Computed values

- Sc3ZrC2Sb2 (space group P3m1): DFT-r2SCAN computed band gap 0.00 eV
- barium perrhenate (BaRe2O8) (space group P-3m1): DFT-HSE06 computed band gap 5.48 eV
- BaAg4S3 (space group Cmcm): DFT-HSE06 computed band gap 1.10 eV
- Fr4RbBr5 (space group Immm): DFT-HSE06 computed band gap 5.06 eV
- Be3Mn4Si3O12Te (space group P-43n): DFT-HSE06 computed band gap 4.43 eV
- SrAgCu2F8 (space group I-4): r²SCAN+U computed band gap 0.45 eV
- SrHfWO6 (space group P-31c): DFT-HSE06 computed band gap 5.03 eV
- TiMnCo2Rh2Al2 (space group P-4m2): DFT-r2SCAN computed band gap 0.00 eV